[r2SCAN+rVV10] PbSe2 in C2/m: density = 6.74 g/cm³